Calculated properties

[RPBE//rev-vdW-DF2] the reaction Mo(CH2CHCHCH2)* + O* → Mo* + CH2CHCH(CH2)O* on Mo(110) (remark: the path may rise further; a much lower path may exist; only an estimate, as no saddle converged): ΔE‡ from the separately adsorbed reactants = 3.03 eV
[RPBE//rev-vdW-DF2] reaction Ru(dmbd)* + O* → Ru* + CH3C(CH2)C(CH2)(CH3)O* on Ru(10-11), dmbd: 2,3-dimethylbutadiene (remark: the saddle is only one stage's, and another may be higher; DFT didn't follow the whole path): ΔE‡ from the separately adsorbed reactants = 2.81 eV